Computed values

Within DFT-r2SCAN, Ti3Sn2O10 (Cmm2) is found to have a formation enthalpy of -2.71 eV atom⁻¹.
Experimentally, FeF2 (P42/mnm) has a formation enthalpy of -705.8 kJ/mol, or -2.438 eV/atom (298.15 K). rutile FeF2 (P42/mnm) was studied in DFT-r2SCAN, where its formation enthalpy equals -2.37 eV atom⁻¹.
Within DFT-r2SCAN, PaSbO5 (Cmce) is found to have a computed band gap of 1.60 eV.
Rb$_2$SiSeS$_2$ (#2) was studied in r2SCAN+rVV10, where its density equals 3.10 g cm⁻³ and its E$_{coh}$ equals 3.82 eV atom⁻¹.
Within DFT (LDA), BaSi (#63) (compare: elements) is found to have a computed Kohn–Sham gap in the local-density approximation (LDA) of 0.00 eV.
Within DFT-r2SCAN, Ag$_2$Ga$_2$Se$_3$S (#5) is found to have a density of 5.42 g cm⁻³, an energy above the lowest-energy combination of other phases of 2 meV/atom and an E$_{coh}$ of 3.31 eV atom⁻¹.
PdSe (#84) was studied in DFT-r2SCAN, where its net spin moment equals 0.00 μB/atom.
Within r2SCAN, from the Fermi surface, BaAl$_5$ (#191) is found to have a ⟨ω$_p$⟩ of 5.79 eV.
Within r2SCAN+U, Mn2TeO6 (P42/mnm) is found to have a K$_0$ of 175 GPa.
Within r2SCAN+rVV10, NaCu$_3$Te$_2$ (#166) is found to have a net spin moment of 0.00 μB/atom.
Ti$_3$CuO (#63) was studied in DFT-PBEsol, where its formation enthalpy equals -1.22 eV atom⁻¹.
Within DFT-r2SCAN, W$_{15}$Mo$_{16}$Fe (#216) is found to have a density of 14.40 g cm⁻³, an energy above the lowest-energy combination of other phases of 29 meV/atom, an E$_{coh}$ of 6.67 eV atom⁻¹ and a N(E$_F$) of 0.41 per eV per atom.
RbSr(CO3)F (P-6m2) was studied in DFT-r2SCAN, where its K$_0$ equals 50 GPa.
Bi3InS6 (P21/m) was studied in r2SCAN+rVV10, where its density equals 6.12 g cm⁻³ and its E$_{coh}$ equals 3.39 eV atom⁻¹.
CaBeS$_2$ (#122) was studied in DFT-HSE06, where its computed smallest direct band-gap energy E$_g$,dir equals 4.02 eV, its density equals 2.49 g cm⁻³ and its energy above the lowest-energy combination of other phases equals 190 meV/atom.
ScTe$_7$S$_{16}$ (#166) was studied in HSE06+D3, where its computed band gap equals 0.00 eV.